| compound | system | method | remark | result |
|---|---|---|---|---|
| anatase titanium(IV) oxide | Vac<sub>Ti</sub>, overall spin moment 1 μB when the defect charge is -3, 0 μB when it is -4 | r²SCAN | one charge is never the lowest (negative U); such energies were too low in their lab check | vertical emission energy for radiative electron capture at charge state -3 0.81 eV |
| regular O atom (as a self-trapping site) near the interface of amorphous Al2O3 on amorphous InGaZn4O7 | 1.8 Å into the amorphous Al2O3 from interface 1, at a site bonded to 2 Al, Fermi level at the VBM of amorphous InGaZn4O7 | HSE | one site in one model; not checked against measurements | formation energy referenced to the neutral as-built site, charge state 0 0.00 eV |
| interstitial N at the coincidence interface of C54 TiSi2(001) with N-terminated TiN(111) | interfacial area of 1.38 nm² per solute, 7:19 surface-cell matching, rotated 4.2°, strains of -3.1% and -3.6% applied to TiN, a the shortest and c the longest lattice axis | GGA-PBEsol | not checked against measurements; an idealized interface, with no sites tried inside the TiN | E<sub>seg</sub> at the most stable site, relative to a bulk TiSi<sub>2</sub> interstitial site (negative = bound) -1.71 eV |
| O vacancy filled by one H in amorphous In-Sn-Zn oxide, In:Sn:Zn atomic ratio 4:1:1 | - | r²SCAN | a learned potential made the glass; not checked against measurements; in r2SCAN it would probably ionise first at some sites | site-to-site standard deviation of the lowest H hopping barrier, metal-to-metal hops, q = +1 0.66 eV; standard deviation over sites of the lowest single-hop barrier, charge +1, from H on metal to a hydroxyl 0.38 eV |